Task: estimate the r2SCAN result for orthorhombic BaPbIn2N2 (Imma).
Answer: cell volume per atom 22.4 A^3/atom

Task: estimate the PBEsol result for cubic Ni3PdTl8 (Pm-3m).
Answer: cell volume per atom 21.8 A^3/atom

Task: estimate the LDA result for tetragonal TaNbAu (P4/nmm).
Answer: cell volume per atom 17.0 A^3/atom

Task: estimate the r2SCAN-L result for rhombohedral AuGaO2 (R-3m) (under 15 GPa).
Answer: cell volume per atom 11.4 A^3/atom